| crystal | theory | adatom–Ni bond length (shortest) at the lowest-barrier diffusion transition state [Å] | height above the topmost atom of the clean surface at the saddle point of the lowest-barrier hop [Å] | Bader charge at the saddle point of the lowest-barrier hop [e] | unsigned Hirshfeld spin moment of the adatom in the transition state for the easiest hop [μ_B] |
|---|---|---|---|---|---|
| adsorbed Al monomer on compressively strained Ni(111) (1.5%, biaxial) | RPBE | 2.31 | 1.87 | 0.94 | 0.11 |